Computed values

Crystal  Theory  Remark  Result
SiGe(001) contacted by Ti  r²SCAN with HSE06 band edges  -  Schottky barrier height for electrons 0.393 eV; Schottky barrier height for holes 0.641 eV
cubic CdTe(100) with an orthorhombic NiGe(001) overlayer  r²SCAN+rVV10 with HSE06 band edges  this method failed a lab check: a barrier's change between two metals on one substrate  Schottky barrier height for electrons 0.643 eV; Schottky barrier height for holes 0.648 eV
cubic La2O3(110) with a rhombohedral Sb(0001) overlayer  r²SCAN+rVV10 with HSE06 band edges  this method failed a lab check: a barrier's change between two metals on one substrate  Schottky barrier height for electrons 2.45 eV; Schottky barrier height for holes 2.46 eV
Cmcm ScGe(111) on F-43m ScPtSb(110)  r²SCAN+rVV10 with HSE06 band edges  this method failed a lab check: a barrier's change between two metals on one substrate  Schottky barrier height for electrons 0.771 eV; Schottky barrier height for holes 0.00611 eV
rhombohedral NaScO2(10-14) with a hexagonal Cr2AlC(0001) overlayer, coincidence cell 2  r²SCAN+rVV10 with HSE06 band edges  this method failed a lab check: a barrier's change between two metals on one substrate  Schottky barrier height for electrons 1.66 eV; Schottky barrier height for holes 4.13 eV
pyrochlore La2Zr2O7(110) with a fcc Au(111) overlayer  r²SCAN+rVV10 with HSE06 band edges  this method failed a lab check: a barrier's change between two metals on one substrate  Schottky barrier height for electrons 2.73 eV; Schottky barrier height for holes 2.81 eV
Fm-3m CoSi2(110) on Cmcm NaAlF4(010)  r²SCAN+rVV10 with HSE06 band edges  this method failed a lab check: a barrier's change between two metals on one substrate  Schottky barrier height for electrons 3.56 eV; Schottky barrier height for holes 5.73 eV
rhombohedral CaCN2(01-12) with a hexagonal WC(10-10) overlayer  r²SCAN+rVV10 with HSE06 band edges  this method failed a lab check: a barrier's change between two metals on one substrate  Schottky barrier height for electrons 3.27 eV; Schottky barrier height for holes 1.58 eV
tetragonal Ga2AsP(100) [zincblende (110)] with an AlB2-type YbSi2(11-21) overlayer, coincidence cell 2  r²SCAN+rVV10 with HSE06 band edges  this method failed a lab check: a barrier's change between two metals on one substrate  Schottky barrier height for electrons 0.987 eV; Schottky barrier height for holes 0.773 eV
monolayer SnS2 on Au(110)  r²SCAN+rVV10 with HSE06 band edges  this method failed a lab check: a barrier's change between two contacts, against spectra  Schottky barrier height for electrons 0.183 eV; Schottky barrier height for holes 2.28 eV
hexagonal WS2(0001) with a hcp Lu(0001) overlayer, coincidence cell 2  r²SCAN+rVV10 with HSE06 band edges  this method failed a lab check: a barrier's change between two metals on one substrate  Schottky barrier height for electrons 0.553 eV; Schottky barrier height for holes 0.951 eV
InGaAs2(001) contacted by HfSi  r²SCAN with HSE06 band edges  this method failed a lab check: a barrier's change between two contacts on one III–V crystal; this method failed a lab check: a barrier's change between two nitrides or other such compounds on Si or Ge  Schottky barrier height for electrons -0.0636 eV; Schottky barrier height for holes 0.583 eV
Cmcm FeAl6(111) on P213 OsSi(110)  r²SCAN+rVV10 with HSE06 band edges  this method failed a lab check: a barrier's change between two metals on one substrate  Schottky barrier height for electrons 0.721 eV; Schottky barrier height for holes 0.0731 eV
Pt2Si on InP(001)  r²SCAN with HSE06 band edges  this method failed a lab check: a barrier's change between two contacts on one III–V crystal; this method failed a lab check: a barrier's change between two nitrides or other such compounds on Si or Ge  Schottky barrier height for electrons 0.453 eV; Schottky barrier height for holes 0.883 eV
Sr-terminated SrHfO3(010) with a W(110) overlayer  r²SCAN+rVV10 with HSE06 band edges  -  Schottky barrier height for electrons 1.54 eV
trigonal CdAs2O6(10-12) with a bcc Ta(110) overlayer  r²SCAN+rVV10 with HSE06 band edges  this method failed a lab check: a barrier's change between two metals on one substrate  Schottky barrier height for electrons 0.367 eV; Schottky barrier height for holes 3.85 eV